{"compound": "reaction Mo(PhEt)2* + O* → Mo(cyclo[C(CHCH3)CHCHCHCHCH])(PhEt)* + OH* on Mo(110) precovered with 9.1 O per nm²", "system": "1.75 nm² cell, PhEt: ethylbenzene", "method": "rev-vdW-DF2", "r(C···H) of the scissile bond in the transition structure [angstrom]": 1.35, "forming H-O bond distance at the TS [angstrom]": 1.27, "imaginary frequency of the transition state (magnitude, rigid slab) [1/cm]": 1261, "net charge on the adsorbate at the saddle point (Bader partitioning) [e]": -1.08, "zero-point energy correction to the forward activation energy [eV]": -0.25}
{"compound": "elementary step cyclo[C(CHCH3)CHCHCHCHCH]* → cyclo[C(CHCH2)CHCHCHCHCH]* + H* on the Ru(10-11) surface", "method": "rev-vdW-DF2", "r(C···H) of the scissile bond in the transition structure [angstrom]": 1.44, "imaginary frequency of the transition state (magnitude, rigid slab) [1/cm]": 767, "net charge on the adsorbate at the saddle point (Bader partitioning) [e]": -0.65, "zero-point energy correction to the forward activation energy [eV]": -0.16}
{"compound": "the reaction CCHCHCCCHO* + O* → CCHCHCCCO* + OH* on Rh(211)", "method": "rev-vdW-DF2", "r(C···H) of the scissile bond in the transition structure [angstrom]": 1.47, "forming H-O bond distance at the TS [angstrom]": 1.16, "imaginary frequency of the transition state (magnitude, rigid slab) [1/cm]": 1173, "net charge on the adsorbate at the saddle point (Bader partitioning) [e]": -1.49, "zero-point energy correction to the forward activation energy [eV]": -0.19}